Simulation summary

When Ir2Ta5V in P-4m2, tetragonal is calculated with r²SCAN, the Ta 5d PDOS at EF (states/eV/Ta atom) is 0.29, the V 3d PDOS at EF (states/eV/V atom) is 0.75 and the Ir 5d PDOS at EF (states/eV/Ir atom) is 0.21. We ran r²SCAN on EuPb3 in Pm-3m, cubic and found that its Eu–Pb nearest-neighbor distance is 3.49 Å. When In6O12Re in R-3, rhombohedral is calculated with r²SCAN, the computed direct band gap is 0.48 eV and the bandgap calculated with spin–orbit coupling (SOC) is 0.36 eV. When CPtZr3 in Cmcm, orthorhombic is calculated with r²SCAN, the number of 4d electrons per zirconium atom in filled states is 2.9, the occupied Zr 4d band center relative to the Fermi level is -2.25 eV, the number of 5d electrons per platinum atom in filled states is 8.8, the occupied Pt 5d band center relative to the Fermi level is -3.89 eV, the number of 2p electrons per carbon atom in filled states is 3.3 and the occupied C 2p band center relative to the Fermi level is -2.94 eV. We ran r²SCAN on Cu2MgSe4Si in I-42m, tetragonal and found that its shear elastic modulus is 26.3 GPa, its Young modulus is 69.7 GPa, its Poisson ratio is 0.33, its calculated density is 4.69 g/cm^3, its bulk modulus under hydrostatic loading is 66.3 GPa and its universal anisotropy index A^U is 0.79. In the lab, Cu2MgSe4Si (phase not stated) shows a density of 4.676 g/cm³ (single crystal, orthorhombic, calculated from X-ray cell). When F6NO2Rh in P2/m, monoclinic is calculated with r2SCAN+rVV10 shifted to the HSE06 gap, the n (E ∥ b, λ = 589 nm) is 1.81, the refractive index n for 589 nm light polarised at 4° to the c axis is 1.97 and the refractive index n for 589 nm light polarised nearly normal to the b–c plane is 4.27. We ran r²SCAN on Rh2AuGe4 in R-3m and found that its free-carrier plasma frequency is 5.79 eV, its root-mean-square Fermi velocity is 7.38 ×10⁵ m/s, its resistivity–mean free path product (ρλ) is 11.2 ×10⁻¹⁶ Ω m², its minimum plasma frequency is 4.76 eV, its max. plasma freq. is 6.24 eV and its resistivity–mean free path product along the best axis is 9.75 ×10⁻¹⁶ Ω m². We ran r²SCAN on NaLaEuH6 in P3 and found that its Eu local moment is 6.61 μ_B. When Ag2BaGa in R-3m, rhombohedral is calculated with r²SCAN, the L* (CIELAB colour) is 83, the redness (a*) is -7, the CIE 1976 b* coordinate is 24 and the chroma C* is 25. We ran r²SCAN on Ac2O6Rb3Y in C2/m, monoclinic and found that its volume per atom is 19.9 Å^3/atom. We ran r²SCAN on AlPtY4Zn2 in R-3m, rhombohedral and found that its volume per atom is 22.4 Å^3/atom. We ran r²SCAN on Cu4Sn4Tm3 in C2/m, monoclinic and found that its free-carrier plasma frequency is 3.18 eV, its root-mean-square Fermi velocity is 6.05 ×10⁵ m/s, its resistivity–mean free path product (ρλ) is 31.9 ×10⁻¹⁶ Ω m², its minimum plasma frequency is 2.48 eV, its max. plasma freq. is 3.89 eV and its resistivity–mean free path product along the best axis is 23.0 ×10⁻¹⁶ Ω m².